Computed values

With r2SCAN+rVV10, we obtain for a slab model of the orthorhombic Pca21 ZrO2 (101) surface (free-standing, 12 cation layers) (c-axis polarization, per 37 Å² cell: 1 extra F⁻ on the positive side, 1 F in place of O on the negative side) (remark: not checked against measurements) a change from the bulk in the spacing between cation layers 1 and 2 (counted from the polarization's positive face) of -8.4 %, a change from the bulk in the spacing between cation layers 2 and 3 (counted from the polarization's positive face) of 0.4 %, a change from the bulk in the spacing between cation layers 3 and 4 (counted from the polarization's positive face) of 0.3 %, a change from the bulk in the spacing between cation layers 4 and 5 (counted from the polarization's positive face) of -0.3 %, a change from the bulk in the spacing between cation layers 5 and 6 (counted from the polarization's positive face) of -0.4 % and a change from the bulk in the spacing between cation layers 6 and 7 (counted from the polarization's positive face) of 0.1 %.
Calculations on a slab model of the antipolar orthorhombic Pbca HfO2 (001) surface (free-standing, 4 cation layers) (indexing cell: 10.0 × 5.2 × 5.0 Å, adsorbates: none) with r2SCAN+rVV10 (remark: this method missed its lab check) yield a change from the bulk in the spacing between cation layers 1 and 2 (counted from the surface, mean of both faces) of -9.8 % and a change from the bulk in the spacing between cation layers 2 and 3 (counted from the surface, mean of both faces) of 3.4 %.